First-principles data

- BaNiBiAs (P4/nmm): r²SCAN+rVV10 occupation n_6p per Bi atom 3.6, band center ε_6p − E$_F$ of occupied Bi states -2.29 eV, occupation n_4s per As atom 1.7, band center ε_4s − E$_F$ of occupied As states -11.25 eV, occupation n_4p per As atom 4.2, band center ε_4p − E$_F$ of occupied As states -3.40 eV
- Tl$_2$U$_3$TaO$_{12}$ (P$\bar{1}$): r²SCAN+U occupation n_6s per Tl atom 1.9, occupied Tl 6s band centre relative to the VBM -3.81 eV, occupation n_6p per Tl atom 0.4, occupied Tl 6p band centre relative to the VBM -3.16 eV, occupation n_6d per U atom 1.6, occupied U 6d band centre relative to the VBM -4.09 eV
- ordered Hf$_{0.5}$Ti$_{0.5}$As (P$\bar{6}$m2): DFT-r2SCAN occupation n_5d per Hf atom 3.1, occupation n_3d per Ti atom 2.9, band center ε_3d − E$_F$ of occupied Ti states -2.50 eV, occupation n_4s per As atom 1.5, band center ε_4s − E$_F$ of occupied As states -11.91 eV, occupation n_4p per As atom 3.8
- KTlTeSe4 (Cm): r²SCAN+rVV10 occupation n_3p per K atom 6.0, occupied K 3p band centre relative to the VBM -13.69 eV, occupation n_6s per Tl atom 1.9, occupied Tl 6s band centre relative to the VBM -4.67 eV, occupation n_6p per Tl atom 1.0, occupation n_5s per Te atom 1.9
- Cu$_4$In$_3$Sn (Pmm2): DFT-r2SCAN occupation n_3d per Cu atom 9.7, band center ε_3d − E$_F$ of occupied Cu states -3.37 eV, occupation n_5s per In atom 1.3, band center ε_5s − E$_F$ of occupied In states -5.23 eV, occupation n_5p per In atom 2.2, band center ε_5p − E$_F$ of occupied In states -3.65 eV
- perovskite YCrO$_3$: r²SCAN+U occupation n_4d per Y atom 1.2, occupied Y 4d band centre relative to the VBM -3.75 eV, occupation n_3d per Cr atom 4.1, occupied Cr 3d band centre relative to the VBM -2.29 eV, occupation n_2p per O atom 5.0, occupied O 2p band centre relative to the VBM -3.27 eV
- Sr$_2$Sc$_2$Bi$_2$P (I4/mmm): r²SCAN+rVV10 occupation n_3d per Sc atom 1.9, band center ε_3d − E$_F$ of occupied Sc states -2.76 eV, occupation n_6s per Bi atom 1.8, band center ε_6s − E$_F$ of occupied Bi states -11.33 eV, occupation n_6p per Bi atom 4.5, band center ε_6p − E$_F$ of occupied Bi states -2.82 eV
- Ti$_3$Mo$_3$Ga$_2$ (R32): DFT-r2SCAN occupation n_3d per Ti atom 2.8, band center ε_3d − E$_F$ of occupied Ti states -1.66 eV, occupation n_4d per Mo atom 5.4, band center ε_4d − E$_F$ of occupied Mo states -1.89 eV, occupation n_4s per Ga atom 1.1, band center ε_4s − E$_F$ of occupied Ga states -7.16 eV
- K$_2$As$_2$Se$_3$S (P1): r²SCAN+rVV10 occupation n_3p per K atom 6.0, occupied K 3p band centre relative to the VBM -13.15 eV, occupation n_4s per As atom 1.8, occupied As 4s band centre relative to the VBM -10.20 eV, occupation n_4p per As atom 2.8, occupation n_4p per Se atom 4.6
- Ba$_3$PbFe$_2$O$_9$ (P$\bar{3}$m1): r²SCAN+U occupation n_5p per Ba atom 5.9, band center ε_5p − E$_F$ of occupied Ba states -10.29 eV, occupation n_6s per Pb atom 0.8, band center ε_6s − E$_F$ of occupied Pb states -7.70 eV, occupation n_6p per Pb atom 0.9, band center ε_6p − E$_F$ of occupied Pb states -4.03 eV
- Mo2C (Pnnm): DFT-r2SCAN occupation n_4d per Mo atom 5.1, band center ε_4d − E$_F$ of occupied Mo states -3.42 eV, occupation n_2p per C atom 3.2, band center ε_2p − E$_F$ of occupied C states -5.47 eV
- MgAg7 (Fm-3m): DFT-r2SCAN occupation n_4d per Ag atom 9.9, band center ε_4d − E$_F$ of occupied Ag states -4.90 eV
- C$_6$H$_{14}$Ge$_3$N$_2$O$_6$ (P2$_1$2$_1$2): r²SCAN+rVV10 occupation n_2p per N atom 4.0, occupied N 2p band centre relative to the VBM -5.41 eV, occupation n_1s per H atom 0.6, occupied H 1s band centre relative to the VBM -5.53 eV, occupation n_4s per Ge atom 0.6, occupied Ge 4s band centre relative to the VBM -7.31 eV
- NaBiCrMoO$_8$ (I$\bar{4}$): DFT-r2SCAN occupation n_6s per Bi atom 1.8, occupied Bi 6s band centre relative to the VBM -7.81 eV, occupation n_6p per Bi atom 1.1, occupied Bi 6p band centre relative to the VBM -4.05 eV, occupation n_3d per Cr atom 3.9, occupied Cr 3d band centre relative to the VBM -3.97 eV
- CsRbInBr$_3$ (Cmmm): r²SCAN+rVV10 occupation n_5p per In atom 1.1, occupation n_4p per Br atom 5.6, occupied Br 4p band centre relative to the VBM -3.25 eV
- Ba2CoSi2O7 (P-421m): r²SCAN+U occupation n_2p per O atom 5.3, occupied O 2p band centre relative to the VBM -3.17 eV
- SeF$_4$ (P2$_1$2$_1$2$_1$): r²SCAN+rVV10 occupation n_4p per Se atom 1.7, occupied Se 4p band centre relative to the VBM -5.47 eV, occupation n_2p per F atom 5.4, occupied F 2p band centre relative to the VBM -3.13 eV
- Ba$_2$Pd(OH)$_6$ (P2$_1$/c): DFT-r2SCAN occupation n_1s per H atom 0.3, occupied H 1s band centre relative to the VBM -6.09 eV
- Sc$_3$Zn$_2$Ga (P4/mmm): DFT-r2SCAN occupation n_3d per Sc atom 2.1, band center ε_3d − E$_F$ of occupied Sc states -1.66 eV, occupation n_3d per Zn atom 9.9, band center ε_3d − E$_F$ of occupied Zn states -7.28 eV, occupation n_4s per Ga atom 1.3, band center ε_4s − E$_F$ of occupied Ga states -6.60 eV
- Na$_2$MnF$_4$ (Pbam): r²SCAN+U occupation n_3d per Mn atom 5.2, occupied Mn 3d band centre relative to the VBM -1.93 eV, occupation n_2p per F atom 5.8, occupied F 2p band centre relative to the VBM -4.22 eV
- RbCdAlF$_6$ (Imma): DFT-r2SCAN occupation n_4p per Rb atom 6.0, occupied Rb 4p band centre relative to the VBM -7.16 eV, occupation n_4d per Cd atom 10, occupied Cd 4d band centre relative to the VBM -4.80 eV, occupation n_3p per Al atom 0.5, occupied Al 3p band centre relative to the VBM -3.81 eV
- MnNiZnGa (F-43m): DFT-r2SCAN occupation n_3d per Mn atom 5.7, band center ε_3d − E$_F$ of occupied Mn states -3.42 eV, occupation n_3d per Ni atom 9.0, band center ε_3d − E$_F$ of occupied Ni states -2.11 eV, occupation n_3d per Zn atom 9.9, band center ε_3d − E$_F$ of occupied Zn states -7.90 eV
- Mg$_2$TiGeN$_4$ (Pmn2$_1$): DFT-r2SCAN occupation n_3d per Ti atom 2.2, occupied Ti 3d band centre relative to the VBM -2.15 eV, occupation n_4s per Ge atom 1.0, occupied Ge 4s band centre relative to the VBM -10.22 eV, occupation n_4p per Ge atom 1.2, occupied Ge 4p band centre relative to the VBM -3.54 eV
- FePaF6 (Immm): r²SCAN+U occupation n_3d per Fe atom 6.1, occupied Fe 3d band centre relative to the VBM -4.70 eV, occupation n_6d per Pa atom 1.1, occupied Pa 6d band centre relative to the VBM -7.26 eV, occupation n_5f per Pa atom 1.7, occupied Pa 5f band centre relative to the VBM -2.46 eV